Computed values

| Formula | Case | Functional | Remark | Result |
|---|---|---|---|---|
| nitrogen–iodine neutral-atom pair in isolation | lowest electronic state found, the interaction energy over the bare nuclei's repulsion | scalar-relativistic r2SCAN | not checked against measurements | screening function χ at an internuclear separation of 1.8 Å -0.000642; screening function χ at an internuclear separation of 2 Å -0.000829 |
| the aqueous cleavage of the Si-N bond of Si(OH)3-NH2 (a cluster model of silicon nitride) by F⁻ | 2 further explicit waters, etchant at 1 mol/L, associative path | B3LYP-D4/C-PCM | this method missed its lab check; ωB97M-V's Si-N barriers are far below those from measured etch rates | Gibbs energy change at 25 °C on going from the structure at the foot of the ωB97M-V barrier to the one at its top 43.4 kJ/mol |
| N_O defect in a-In-Ga-Zn-O with a cation ratio of In:Ga:Zn = 10:1:1 | at an O site originally bonded to In at 2.09 Å, In at 2.15 Å, In at 2.18 Å | r2SCAN | a learned potential made the glass; not checked against measurements, and a related check on crystals missed; the RPA puts such levels lower in energy; one site in one model | (+/-) defect level below the bottom of the conduction band 0.31 eV |
| V_O near the orthorhombic Hf$_{0.5}$Zr$_{0.5}$O$_{2}$(100)/amorphous SiO$_{2}$ interface | 0.3 Å into the orthorhombic Hf0.5Zr0.5O2 from interface 2, total charge +1, reaction: H in the O vacancy → the vacancy + H on a nearby anion | r2SCAN | one path at one site in one model; not checked against measurements | barrier for the forward reaction 2.21 eV; back-reaction barrier, E$_{b}$,rev 1.12 eV; ΔE = E$_{final}$ − E$_{initial}$ 1.09 eV |